{"compound": "H-terminated Si(110)", "system": "band of the Si-H stretch of SiH bonded to Ge and two Si (one mode per cell) at the reacting site after the step H* + H* → H2(g) (at two bonded surface atoms (Ge-H and Ge-H)), 1.3 nm² cell", "method": "rev-vdW-DF2", "remark": "the product may have lower forms", "vibrational frequency in the harmonic approximation [cm^-1]": 2049}
{"compound": "OH-terminated amorphous SiO₂ (4.1 OH nm⁻²)", "system": "band of the bend of OH bonded to Si (one mode per cell) at the reacting site after the step O-H* + SiPh(OMe)3 → O-SiPh(OMe)2* + MeOH, 1.5 nm² cell", "method": "r2SCAN+rVV10", "remark": "such values missed their lab check in r2SCAN+rVV10; one small patch, and a learned potential made the glass; the product may have lower forms", "vibrational frequency in the harmonic approximation [cm^-1]": 1082}